crystal & space group & method & remark & result \\
\hline
La₂CuAu intermetallic & No. 11 & r²SCAN & - & dNN(Cu–Au) 2.93 Å; dNN(La–Cu) 3.09 Å \\
GeS₃Sn & No. 14 & r2SCAN+rVV10 & - & elastic tensor component C11 24.5 GPa; elastic tensor component C12 5.9 GPa; elastic tensor component C13 14.6 GPa; elastic tensor component C22 23.4 GPa; elastic tensor component C23 22.9 GPa; elastic tensor component C33 78.3 GPa \\
C₃₂H₂₆N₂O₁₂ & No. 2 & r2SCAN+rVV10 & - & density of states effective mass for electrons 16 m_0; conduction band effective density of states Nc at room temperature 1.6e+21 cm^-3; energy separation between the two lowest conduction bands 1.18 eV; effective mass (holes) 41 m_0; density-of-states mass md* for holes 11 m_0; NV (300 K) 9.4e+20 cm^-3 \\
Ba₂SeTe & No. 160 & r2SCAN+rVV10 & - & average volume per atom 39.5 Å³/atom \\
Ge₇N₁₀Sr & No. 7 & r²SCAN & - & electric field gradient (EFG) Vzz at strontium nuclei -6.35 ×10²¹ V/m²; Sr quadrupolar asymmetry parameter ηQ 0.50; unsigned quadrupole coupling constant (QCC) of Sr 46.8 MHz; highest Sr NQR frequency 7.64 MHz \\
CuW₂Cl₁₀ (copper tungsten chloride) & No. 2 & r2SCAN+U+rVV10 & - & E above hull 15 meV per atom; density 4.14 g/cc \\
CrZnAl₂ intermetallic & No. 119 & r²SCAN & - & worst-axis ρ0λ 26.9 ×10⁻¹⁶ Ω m² \\
TlAgUSe₄ (thallium silver uranium selenide) & No. 2 & r2SCAN+rVV10 & - & Tl-6s N(EF) per eV per Tl atom 0.008; Tl-6p N(EF) per eV per Tl atom 0.008; Ag-4d N(EF) per eV per Ag atom 0.033; U-6d N(EF) per eV per U atom 0.039; U-5f N(EF) per eV per U atom 0.52; Se-4p N(EF) per eV per Se atom 0.11 \\
CaBiVO5 & Pbca & r²SCAN & - & energy offset between the first and second valence bands 0.00 eV \\
YMgAl2 & P4/mmm & r²SCAN & - & theoretical band gap Eg 0.00 eV \\
AsCl₁₂Cs₄In & No. 123 & HSE & - & theoretical band gap Eg 1.58 eV \\
CsRbPdS₂ (cesium rubidium palladium sulfide) & No. 44 & r2SCAN+rVV10 & - & me* 1.30 m_0 \\
Ag2AuTe2 & C2/m & r2SCAN+rVV10 & - & imaginary part of the dielectric constant due to interband transitions at 3 eV 12; imaginary part of the dielectric constant due to interband transitions at 5 eV 7.4 \\
Mg₂Cu₂In intermetallic & No. 12 & r²SCAN & - & incompressibility 73 GPa \\
Fe₂Rh₃Ir₃ intermetallic & No. 47 & r²SCAN & - & average volume per atom 13.6 Å³/atom \\
C₆Cd₂N₆Ru & No. 162 & r²SCAN & - & average volume per atom 15.4 Å³/atom \\
As₂P & No. 1 & r²SCAN & - & dNN(As–P) 2.35 Å \\
Ca2Ag17 & R-3m & r²SCAN & - & Ag 4d orbital occupancy per atom 9.9; occupied Ag 4d band center relative to the Fermi level -4.83 eV \\
Y₂Au₄Zn₃Al intermetallic & No. 115 & r²SCAN & - & worst-axis ρ0λ 45.8 ×10⁻¹⁶ Ω m² \\
half-Heusler AuLiSb & - & r²SCAN & - & elastic shear modulus 6.5 GPa; E-modulus 18.9 GPa; Poisson coefficient 0.45; density 8.35 g/cc; bulk modulus of elasticity 62.0 GPa; A^U 0.07 \\
Pt₄Zn₃Ga intermetallic & No. 139 & r²SCAN & - & elastic tensor component C11 283 GPa; elastic tensor component C12 171 GPa; elastic tensor component C13 157 GPa; elastic tensor component C33 261 GPa; elastic tensor component C44 73.9 GPa; elastic tensor component C66 122 GPa \\
Ag₂P₇ (silver phosphide) & No. 12 & r2SCAN shifted to the HSE06 gap & - & refractive index at 589 nm for light polarized at 3° to a 4.02; refractive index (589 nm, nearly ⊥ ab plane) 4.08; nb(589 nm) 4.09 \\
Au₃In₂Sb₂ (gold indium antimonide) & No. 12 & r²SCAN & metallic, and in good metals electrons carry most of the heat & B/G 3.67; longitudinal sound velocity 3.11 km/s; shear wave velocity 1.39 km/s; average acoustic velocity 1.57 km/s; Debye temperature (ΘD) 162 K; minimal lattice thermal conductivity (k_min) 0.39 W/(m·K) \\
HfAuSi (hafnium gold silicide) & No. 63 & r²SCAN & - & R at λ = 450 nm 52 %; R at λ = 550 nm 53 %; R at λ = 633 nm 54 %; R at λ = 650 nm 54 % \\
CSi₃Tm₅ & No. 193 & r²SCAN & - & average volume per atom 20.8 Å³/atom \\
Mg(HSO4)2 & P21/c & r²SCAN & - & me* 0.55 m_0 \\
CrNbTe5 & P21/m & r2SCAN+rVV10 & - & formation energy from the elements -0.42 eV per atom \\
Mg₂Pd₃Ag intermetallic & No. 164 & r²SCAN & - & unscreened Drude ħω_p 5.46 eV; minimum unscreened plasma energy over polarizations 4.86 eV; plasmonic FOM (−Re ε/Im ε) at 633 nm 0.61; solar absorptance αs (opaque) 31 %; luminous transmittance of a 10 nm thick film 33 %; hyperbolic spectral bandwidth Δ(ħω) 0.00 eV \\
TiCo₆Si₆ (titanium cobalt silicide) & No. 191 & r²SCAN & - & average volume per atom 11.4 Å³/atom \\
Mg₂In intermetallic & No. 71 & r²SCAN & - & elastic tensor component C44 16.9 GPa; elastic tensor component C55 18.3 GPa; elastic tensor component C66 13.9 GPa \\
Mg2PdGa & P21/m & r²SCAN & - & unscreened Drude ħω_p 5.79 eV; minimum unscreened plasma energy over polarizations 4.90 eV; lowest-energy plasmon 13.37 eV; plasmonic FOM (−Re ε/Im ε) at 633 nm 0.95; solar absorptance αs (opaque) 26 %; luminous transmittance of a 10 nm thick film 28 % \\
Zn₂SnO₄ (zinc tin oxide) & No. 65 & r²SCAN & - & elastic tensor component C44 79.1 GPa; elastic tensor component C55 22.7 GPa; elastic tensor component C66 53.1 GPa \\